Crystal; Symmetry; Case; Theory; Work function φ [eV]
NbSi; P213; (001) facet, 7.5 Å slab; r2SCAN; 3.97